Simulation summary

We ran transition-state theory on optB88-vdW//r2SCAN+rVV10 (no better than guessing on published processes) on the initial uptake of MoOCl4 after the inhibitor aniline (100 Pa; a layer with a one-molecule gap in each cell wherever it stays) on bare TiN(100) versus amorphous SiO2 with 4.1 OH per nm² (precursor at 10 Pa) (remark: r2SCAN+rVV10 missed its lab check on sticking probabilities; first steps on ideal surfaces, not a film's selectivity; one patch of a glass that a learned potential made; the slab has a lower form; this approach missed its lab check on selectivity; uptake on TiN(100) may be too high) and found that its log₁₀ of the uptake selectivity ratio, TiN(100) over SiO2, at 250 °C is 1.1, its log₁₀ of the uptake selectivity ratio, TiN(100) over SiO2, at 400 °C is 1.9 and its log₁₀ of the uptake selectivity ratio, TiN(100) over SiO2, at 550 °C is 2.4.